When the Ir interstitial in alpha-quartz SiO2 (N↑ − N↓ equivalent to 1 μB at q = 0 and 0 μB at q = -1) is calculated with DD-r2SCAN (remark: such barriers missed their lab check, and real ones can be far lower), the classical electron capture barrier at charge 0 from the configuration coordinate diagram is 1.70 eV and the Marcus barrier for electron capture in charge state 0 is 0.71 eV.
When a Ru atom (bonded to 10 C, and to Zn of the surface) of intact adsorbed Ru(EtCp)2 on bare amorphous InGaZnO4 (coverage 0.86 per nm²) is calculated with PBEsol ΔSCF on r2SCAN+rVV10 geometries (remark: its lab check passed, but had no case like this; one small patch, and a learned potential made the glass; its calibration, in a metal, may not carry over; a bond of the surface opens; less sure for a transition metal in a compound), the Ru 3d5/2 binding energy (referenced to the vacuum level of the adsorbate-free surface, calibrated to one measured line) is 287.01 eV.